DFT results

| crystal | symmetry | case | functional | average DOS within approximately ±0.2 eV of the Fermi level [states/eV per atom] | average band velocity magnitude at EF [10⁵ m/s] |
|---|---|---|---|---|---|
| TaS₂ (tantalum sulfide) | R3̄m, #166 | -1.6% biaxial strain in the (0001) plane | OFR2 | 0.478 | 5.379 |